DFT results

Q: What does DFT-r2SCAN give for a (100)-oriented surface of Li$_2$Sn$_5$ [#127] (10.2 Å thick film) (remark: doubtful: it includes the strain energy of another functional's geometry)?
A: The surface energy σ is 0.52 J/m2.

Q: What does DFT-r2SCAN give for a (11$\bar{2}$0)-oriented surface of VNbC$_2$ [#187] (4.5 Å thick film) (remark: doubtful: it includes the strain energy of another functional's geometry)?
A: The surface energy σ is 3.10 J/m2.

Q: What does DFT-PBEsol give for a (100)-oriented surface of ThOSe (thorium oxide selenide) [#129] (8.0 Å thick film)?
A: The surface energy σ is 1.07 J/m2.

Q: What does PET-OMAD-S (machine-learned potential) give for a (11$\bar{2}$0)-oriented surface of GaP (gallium monophosphide) [#166] (7.8 Å thick film)?
A: The surface energy σ is 0.91 J/m2.
Measurements on GaP (F-43m) find a surface energy of 1.5 J/m² (single crystal, (110) face, indentation bend fracture).

Task: estimate the DFT-r2SCAN result for a (110)-oriented surface of In$_3$AsP$_2$ [#99] (11.3 Å thick film).
Answer: surface energy σ 0.39 J/m2

Q: What does MACE-MPA-0 (machine-learned potential) give for a (100)-oriented surface of tetragonal rutile vanadium(IV) oxide (9.2 Å thick film)?
A: The surface energy σ is 0.78 J/m2.

Q: What does MACE-MPA-0+D3(BJ) (machine-learned potential) give for a (100)-oriented surface of InAl$_2$SbAs$_2$ [#44] (10.5 Å thick film)?
A: The surface energy σ is 0.71 J/m2.

Task: estimate the SevenNet-l3i5+D3(BJ) (machine-learned potential) result for a (010)-oriented surface of HfZrO$_4$ (hafnium zirconate) [#7] (15.1 Å thick film).
Answer: surface energy σ 2.03 J/m2

Q: What does DFT-PBEsol give for a (001)-oriented surface of C54 titanium digermanide (13.2 Å thick film) (remark: doubtful: it includes the strain energy of another functional's geometry)?
A: The surface energy σ is 1.78 J/m2.

Q: What does PBE+D4 give for the (110) surface of CdZnTe2 [I-42d] (8.9 Å film) (remark: doubtful: it includes the strain energy of another functional's geometry)?
A: The surface energy σ is 0.42 J/m2.

Q: What does DFT-PBEsol give for a (11$\bar{2}$0)-oriented surface of wurtzite beryllium telluride (16.0 Å thick film) (remark: doubtful: it includes the strain energy of another functional's geometry)?
A: The surface energy σ is 0.48 J/m2.

Task: estimate the PET-OMat-S (machine-learned potential) result for a (100)-oriented surface of In$_5$P$_4$Sb [#119] (6.4 Å thick film).
Answer: surface energy σ 0.53 J/m2

Q: What does MACE-MPA-0 (machine-learned potential) give for a (100)-oriented surface of CoNiSi$_2$ [#31] (4.8 Å thick film)?
A: The surface energy σ is 2.00 J/m2.

Q: What does DFT-PBE give for a (111)-oriented surface of W (wolfram) (3.6 Å thick film)?
A: The surface energy σ is 3.49 J/m2.
When W (Im-3m) is measured, the mean surface energy is 2.8 J/m² (crystal-vapor).

Task: estimate the DFT-r2SCAN result for the (001) surface of HfGeO4 [I41/a] (10.5 Å film) (remark: doubtful: it includes the strain energy of another functional's geometry).
Answer: surface energy σ 1.18 J/m2

Q: What does DFT-PBEsol give for a (110)-oriented surface of antifluorite dilithium telluride (11.5 Å thick film)?
A: The surface energy σ is 0.38 J/m2.

Task: estimate the DFT-PBEsol result for a (110)-oriented surface of InSb (indium monoantimonide) (6.9 Å thick film).
Answer: surface energy σ 0.46 J/m2

Q: What does DFT-r2SCAN give for a (10$\bar{1}$1)-oriented surface of ilmenite-type sodium metaniobate (13.4 Å thick film) (remark: doubtful: it includes the strain energy of another functional's geometry)?
A: The surface energy σ is 0.73 J/m2.

Task: estimate the PET-MAD-S 1.6 (machine-learned potential) result for a (001)-oriented surface of TaW$_6$ [#12] (14.0 Å thick film).
Answer: surface energy σ 3.92 J/m2

Task: estimate the DFT-PBEsol result for a (010)-oriented surface of W$_3$Mo [#71] (4.5 Å thick film).
Answer: surface energy σ 3.33 J/m2

Task: estimate the DFT-PBEsol result for a (110)-oriented surface of chalcopyrite InGaP$_2$ (6.0 Å thick film).
Answer: surface energy σ 0.82 J/m2

Q: What does DFT-r2SCAN give for a (110)-oriented surface of L10 AuCu [#123] (8.0 Å thick film) (remark: doubtful: it includes the strain energy of another functional's geometry)?
A: The surface energy σ is 1.28 J/m2.

Q: What does DFT-PBEsol give for a (0001)-oriented surface of MgNi$_4$S$_6$ [#148] (16.0 Å thick film)?
A: The surface energy σ is 0.99 J/m2.

Q: What does DFT-PBEsol give for a (110)-oriented surface of Ni$_2$CuZn [#225] (8.0 Å thick film)?
A: The surface energy σ is 1.96 J/m2.

Task: estimate the MACE-MPA-0 (machine-learned potential) result for a (010)-oriented surface of Ti$_2$N$_2$O [#36] (12.1 Å thick film).
Answer: surface energy σ 1.21 J/m2

Task: estimate the DFT-PBE result for the (100) surface of InAlN2 [Pna21] (8.6 Å film).
Answer: surface energy σ 1.56 J/m2

Q: What does DFT-PBE give for a (11$\bar{2}$0)-oriented surface of Mg$_2$HgZnTe$_4$ [#160] (6.9 Å thick film)?
A: The surface energy σ is 0.24 J/m2.

Q: What does MS2 give for a (100)-oriented surface of OsRuAl$_4$ [#12] (16.7 Å thick film) (remark: doubtful: it includes the strain energy of another functional's geometry)?
A: The surface energy σ is 2.07 J/m2.

Q: What does PET-OMat-S (machine-learned potential) give for a (100)-oriented surface of YScPb [#139] (4.5 Å thick film)?
A: The surface energy σ is 0.97 J/m2.

Q: What does SevenNet-0 (machine-learned potential) give for a (001)-oriented surface of monoclinic hafnium(IV) oxide [#14] (7.9 Å thick film)?
A: The surface energy σ is 1.29 J/m2.

Task: estimate the DFT-PBEsol result for a (11$\bar{2}$0)-oriented surface of 15R-zinc monosulfide (7.6 Å thick film).
Answer: surface energy σ 0.50 J/m2

Task: estimate the DFT-PBE result for a (001)-oriented surface of AgCuF$_4$ [#14] (8.6 Å thick film).
Answer: surface energy σ 0.11 J/m2